| Compound | Symmetry | System | Method | Bader charge of the Pt atom in charge state +2 [e] | Bader charge of the Pt atom in charge state +1 [e] | Bader charge of the Pt atom in charge state 0 [e] |
|---|---|---|---|---|---|---|
| Zn4SeS3 | P-43m | interstitial Pt, an ordered alloy | r²SCAN | 0.07 | -0.13 | -0.31 |